{"formula": "reaction NH* + O* → OH* + N* on Si-terminated CoSi2(111) precovered with 16.1 Si per nm²", "case": "1.12 nm² cell", "xc": "harmonic transition-state theory on r²SCAN+rVV10//rev-vdW-DF2", "remark": "the same calculation in rev-vdW-DF2 missed its lab check on clean surfaces' barriers; the surface itself rearranges", "log10(k_rev/s⁻¹) at 300 °C, per site at unit coverages": 6.0}